When Co/Si-terminated CoSi(100) with adsorbed SiHI is calculated with rev-vdW-DF2 (remark: a bond is so stretched that an adsorbate may be little more than its pieces), the net Bader charge on the adsorbate is -0.07 e, the work function change on adsorption (one adsorbate per 1.17 nm²) is 0.10 eV and the highest harmonic wavenumber of the adsorbate is 1694 cm-1.